First-principles data

Q: What does r2SCAN give for Mn migration by the vacancy mechanism in AuAl2 (space group Fm-3m) (on Al's site, paired with a vacancy of Al)?
A: The QB(Mn, TS) from Bader charge analysis is 0.80 e, the local magnetic moment on Mn in the transition state is 4.15 μ_B, the saddle-point relaxation volume is 3.2 Å³, the shortest Mn-Au interatomic distance at the saddle point is 2.66 Å and the shortest Mn-Al interatomic distance at the saddle point is 2.89 Å.

Q: What does r2SCAN give for a hydroxyl's O at interstitial H (charge -1; with two electrons trapped on metals) in amorphous In-Zn oxide (In:Zn = 1:3) (remark: such values missed their lab check; a learned potential made the glass; most sites may ionize in a larger cell; most sites include a lasting rearrangement of the glass; most sites are probably less stable than at charge +1)?
A: The magnitude of the ¹⁷O quadrupole coupling constant C_Q (e²qQ/h), mean of 7 sites bonded to 3 Zn is 5.13 MHz.

Task: estimate the DD-r²SCAN result for a vacancy on the cadmium sublattice in CdTe (total magnetization (μB): 1 for q = -1, 0 for q = -2) (remark: one charge is never the lowest (negative U); such values missed their lab check).
Answer: accepting-mode phonon energy ħΩ for charge state -1, along the -1/-2 configuration coordinate 6 meV, structural relaxation energy of the q = -2 state from the atomic positions of the q = -1 state 0.31 eV, Huang-Rhys parameter for charge state -2, from the relaxed geometry of charge state -1 38, accepting-mode phonon energy ħΩ for charge state -2, along the -1/-2 configuration coordinate 7 meV and full width at half maximum of the emission band at 0 K for electron capture at charge -1 0.14 eV

Q: What does r2SCAN give for a substitutional aluminum impurity at the zinc site next to a vacancy on the gallium sublattice in InGaZnO4 (space group P2/m, #10) (ordered-cation model, N↑ − N↓ equivalent to 1 μB at q = +1 and 0 μB at q = 0) (remark: one charge is never the lowest (negative U); the spin is unsure; from an extrapolated curve; such values missed their lab check)?
A: The structural relaxation energy of the q = +1 state from the atomic positions of the q = 0 state is 0.89 eV and the Huang-Rhys parameter for charge state +1, from the relaxed geometry of charge state 0 is 38.

Q: What does r²SCAN+rVV10 give for a vacuum-separated HfO2 (100) slab containing 6 cation planes and constructed from the non-centrosymmetric orthorhombic structure (space group Pca2_1) (polar axis c, 1×2 cell, bare, doped with 1 La for Hf and 1 interstitial H per 51 Å² cell, dopants in the middle layers) (remark: not checked against measurements; the doped film is only metastable)?
A: The layer-resolved mean bond-vector change on doping, cation layer 1 from either surface, face-averaged is 0.10 Å, the layer-resolved mean bond-vector change on doping, cation layer 2 from either surface, face-averaged is 0.15 Å and the layer-resolved mean bond-vector change on doping, cation layer 3 from either surface, face-averaged is 0.18 Å.

Q: What does CCSD(T)//ωB97X-D3(BJ) give for gaseous VEtCl3 (name: trichloro(ethyl)vanadium) (remark: not checked against measurements; a large triples correction)?
A: The first vertical ionization energy is 8.48 eV and the first adiabatic ionization energy is 8.30 eV.

Task: estimate the HSE06 ΔSCF on r²SCAN+rVV10 geometries result for an O atom (in H5O3Si2; bonded to O and Si; accepting an H bond from O) of the adsorbed product of the step O-SiH2(SiH3)* + O3 → O-SiH(SiH3)(OOOH)* (earlier: Si3H8 binds at O-H and loses SiH3 as SiH4) on α-cristobalite SiO2(101) slab with single (Q3) silanols at a coverage of 4.9 nm⁻² (adsorption density 0.61 nm⁻²) (remark: its lab check passed, but had no case like this; the product may have lower forms; less sure, as electrons probably drifted into a level that the hole pulls down).
Answer: O 1s core-level binding energy (CLBE, from the surface's pre-adsorption vacuum level, aligned to one measured peak) 538.63 eV and O 1s core-level shift with respect to the substrate line 0.68 eV

Q: What does rev-vdW-DF2//r²SCAN+rVV10 give for the reaction I(g) → I(surface) on I-covered Si(100) at 8.5 I atoms/nm², starting from the clean p(2×2) buckled-dimer surface (1.18 nm² slab cell) (remark: r2SCAN+rVV10 missed its lab check on metals; a rebuilt layer, which a real surface needn't reach)?
A: The mean energy of reaction for building up this coverage from zero is -2.45 eV.